Calculated properties

Crystal; Space group; System; Theory; Remark; Electronic DOS in a window of about ±0.2 eV centered on the Fermi energy [states/eV per atom]
Ca2Sn3Al; Cm; -; DFT (LDA); -; 0.480
Sr2CaZn3; P4/mmm; -; BLYP; -; 0.656
ordered Sn0.5Si0.125Ge0.375; R3m; -; r²SCAN+rVV10; -; 0.100
GaAlNAs; P222_1; biaxial ε_∥ = -2%, (010) plane; DFT (LDA); doubtful: the average over energy may be far from the value at the Fermi level itself, and can even change the other way; 0.175